First-principles data

LAK run on intermetallic MnFePtNi (R3m, No. 160) (remark: not the ground state) finished: net moment = 1.90 μB per atom
LDA run on CdF2 (cadmium fluoride), ultrathin sheet, bilayer, 0° twist, F over deeper-lying F finished: electron affinity = 5.98 eV
PET-OMat-S (machine-learned potential) run on Hf2AlAsTe2 (P-4m2, No. 115) finished: bulk modulus = 48 GPa
HSE06 run on ZrS2, sheet finished: electron affinity = 5.14 eV